| formula | space group | theory | first-step mass loss due to S release [%] |
|---|---|---|---|
| monoclinic NaInS₂ (sodium indium sulfide) | Cm, No. 8 | r2SCAN+rVV10 | 19.1 |
| Li2HfS3 | Immm | rev-vdW-DF2 | 11.1 |
| monoclinic La₂ZrS₅ (lanthanum zirconium sulfide) | C2/c, No. 15 | r2SCAN meta-GGA | 6.1 |
| tetragonal RbCuS (rubidium copper sulfide) | P4₂/m, No. 84 | r2SCAN meta-GGA | 5.9 |
| tetragonal Ca₂Y₂S₅ (calcium yttrium sulfide) | P4/m, No. 83 | r2SCAN+rVV10 | 3.4 |
| hexagonal NaCuS (sodium copper sulfide) | P6₃/mmc, No. 194 | r2SCAN meta-GGA | 13.5 |